Calculated properties

[RPBE//r²SCAN+rVV10] Ge(111) whose top Ge atoms each carry one H, after 14.4 O per nm² have adsorbed, lateral cell area of 1.25 nm² (remark: a rebuilt layer, which a real surface needn't reach; r2SCAN+rVV10 missed its lab check on level shifts): ΔE_vac vs. the unmodified surface (referenced to the potential deep in the slab) = 0.84 eV
[r2SCAN] tetragonal niobium phosphide (NbP) (I4₁md), suspended (112)-oriented film, 1.09 nm in thickness,, asymmetric slab of 10 atomic layers, ordered H adlayer (3.4 atoms/nm²) on the Nb-terminated top surface (remark: magnetic here, unlike the bulk, perhaps spuriously; functionals differ widely on its moments): maximum atomic magnetic moment = 0.27 μ_B, minimum local magnetic moment (negative if antiparallel to the largest) = -0.01 μ_B, summed site magnetic moments Σm_i per 21-atom cell = 0.36 μ_B
[DD-PBE0 on HSE06 geometries] monoclinic ZrO2 (P21/c), Ca on Zr's site next to Cl on O's site, charge -2, spin 1/2, on the O site with 3 Zr at a mean 2.09 Å, about C1 symmetry, nucleus: O with 4 Zr at 2.12 to 2.37 Å, 2.13 Å from the atom with the most spin: a_iso(¹⁷O) = 2.16 MHz, ¹⁷O anisotropic hfi parameter (A∥ − a)/2 = -5.96 MHz, e²qQ/h for ¹⁷O = 0.28 MHz, atomic spin population (Voronoi partitioning) = 0.068 electrons
[r²SCAN on HSE06 geometries] 4H-silicon carbide, Fᵢ-B_Si, 4H polytype, charge -1, spin 1/2, on the quasi-cubic site of Si, about C1 symmetry, nucleus: C with 4 Si at 1.83 to 1.90 Å, 2.57 Å from the atom with the most spin (remark: this charge is never the stable one): atomic spin population (Voronoi partitioning) = 0.035 electrons
[PBE0-D3(BJ)//ωB97X-D3(BJ)] HfF₄···CH₃C(O)OH reactant complex on the gas-phase protonolysis pathway to Hf(CH₃C(O)O)F₃ + HF, total electron spin 0 (remark: not checked against measurements): ΔH_298 with respect to the isolated reactants = -103.1 kJ mol⁻¹
[PBE0-D3(BJ)/SMD//B3LYP-D4] the aqueous cleavage of the Si-Si bond of SiH2(SiH3)-SiH3 (a cluster model of silicon) by HF2⁻, 2 further explicit waters, etchant at 1 mol/L, associative path (remark: this method missed its lab check; in ωB97M-V/SMD it lies below a neighboring minimum, so is no barrier from that side): ΔG(TS2, Si–Si cleavage) vs. separated reactants at 25 °C = 98.9 kJ mol⁻¹
[r2SCAN] additional N atom in a-W₂C, in one cell, at the highest saddle of the easiest endless path, with nearby atoms W 2.04, W 2.05, W 2.07, W 2.32, W 2.37, W 2.56 Å away (remark: a learned potential made the glass): Bader effective charge of N = -1.44 e, approximate partial volume of N = 5.8 Å^3, Δr_max over all host atoms (found for C) = 0.67 Å
[HSE06] β-silicon nitride (P6₃/m), Ir_Si, charge 0, spin 1/2, about Cs symmetry, nucleus: N with 3 Si at 1.72 Å, 4.41 Å from the atom with the most spin: a_iso(¹⁴N) = 3.74 MHz, dipolar hyperfine coupling T of ¹⁴N (A∥ = A_iso + 2T) = 0.83 MHz, ¹⁴N NQCC = -2.23 MHz, η = 0.22, atomic spin population (Voronoi partitioning) = 0.015 electrons, PAW-sphere s spin population of the atom = 0.001 electrons
[r²SCAN with HSE06 band edges] cubic Dy2O3, substitutional Pb on the Dy site, site 8a, first shell 6 × O at 2.28 Å on average, μ_i = μ_i(elemental) (remark: the guest's 4f shell is frozen; not checked against measurements): formation energy for E_F in the middle of the band gap = 7.16 eV, ground-state defect charge for E_F − E_V = E_g/2 = -1 e
[HSE06 on r²SCAN geometries] In-Ga-O in the amorphous phase (In:Ga at. ratio 3:1), In atom (bonded to 6 O; 3.62 Å from the defect) at interstitial H (charge -1; as H on metal; nearest metals In at 1.8 Å, Ga at 2.1 Å, In at 2.7 Å, In at 2.9 Å and In at 3.3 Å) (remark: such values missed their lab check, which had only other elements; a learned potential made the glass; usually not the lowest form at this charge): indium-115 quadrupolar coupling C_Q = -136 MHz
[rev-vdW-DF2//r²SCAN+rVV10] H-covered diamond(110), neutral As atom on C's site, 1.07 nm² cell (remark: r2SCAN+rVV10 missed its lab check; a carrier lies partly on the slab's underside; its electronic state is in doubt): segregation energy E(atomic layer 2) − E(atomic layer 5) = -0.97 eV, ΔE_seg from the 5th to the 3rd atomic layer (negative favours segregation) = -0.25 eV, energy of the substituent in layer 4 relative to layer 5 (negative if favourable) = -0.05 eV, segregation energy from the fifth atomic layer to the top atomic layer, with that site's H gone to the gas as ½ H2 (negative if favourable) = -5.38 eV
[rev-vdW-DF2] the reaction Mo(Cp)* → Mo(cyclo[CCHCHCHCH])* + H* on Si-terminated Mo5Si3(110) (remark: this method puts whole depositions too far uphill): reaction energy with each species adsorbed separately = 0.58 eV
[binary-encounter-Bethe (BEB) theory on G0W0 levels//ωB97X-D3(BJ)] gaseous RuI(CO)3, name: tricarbonyliodoruthenium (remark: not checked against measurements): electron-impact TICS at 70 eV = 20.1 Å², electron-impact TICS at 100 eV = 19.6 Å², electron-impact TICS at 200 eV = 15.8 Å², electron-impact TICS at 500 eV = 9.49 Å², electron-impact TICS at 1000 eV = 5.81 Å²
[G0W0@ωB97X-D3(BJ)//ωB97X-D3(BJ)] gaseous Hf(NHtBu)(OMe)3, name: (tert-butylamido)trimethoxohafnium (remark: not checked against measurements): binding energy of occupied level 13, counted from the highest, with levels of like energy grouped = 15.1 eV, binding energy of occupied level 14, counted from the highest, with levels of like energy grouped = 15.1 eV, binding energy of occupied level 15, counted from the highest, with levels of like energy grouped = 15.4 eV, binding energy of occupied level 16, counted from the highest, with levels of like energy grouped = 15.4 eV, binding energy of occupied level 17, counted from the highest, with levels of like energy grouped = 15.9 eV, binding energy of occupied level 18, counted from the highest, with levels of like energy grouped = 18.0 eV
[optB86b-vdW] bilayer of MoSiGeN4 (N-Ge-N-Mo-N-Si-N from the bottom) on MoSi2N4 sliding from AbBcBbA BaAcAaB to AbBcBbA CbBaBbC stacking, site order bottom to top, uppercase = anion, coherently strained layers (remark: not checked against measurements): lattice parameter a = 2.927 Å, change in the electrostatic potential rise from the vacuum below to the vacuum above = -86.3 mV, switchable out-of-plane polarization P_2D (half the absolute change in dipole per area) = 0.382 pC/m, peak interlayer shear stress (out of AbBcBbA BaAcAaB stacking) = 1021 MPa
[HSE06 on r²SCAN+rVV10 geometries] La-doped m-ZrO₂ (P21/c), 6.25 cat% La, with 1.56% compensating O vacancies, lattice-matched to the polar phase's (001) plane under +3% biaxial strain, own minimum-energy orientation, cation disorder from a single Zr₃₀La₂O₆₃ SQS (remark: not checked against measurements): energy referenced to the polar Pca21 film = -92.6 meV per formula unit